First-principles data

## rutile SnO2 (P42/mnm), F on O's site next to a vacancy of Sn, charge -2, spin 1/2, about C1 symmetry, nucleus: Sn with 6 O at 2.06 to 2.08 Å, 3.57 Å from the atom with the most spin
hybrid DFT (HSE06) results
remark: the isotropic part lacks core polarization
isotropic component of the tin-119 hyperfine tensor: 23.8 MHz
¹¹⁹Sn dipolar hyperfine coupling T (A∥ = a_iso + 2T): -0.86 MHz